Calculated properties

Formula	Space group	Case	Method	E_f [eV/atom]
Ta2V0.5Cr0.5O6	P42/mnm	randomly mixed alloy	r2SCAN+U	-3.0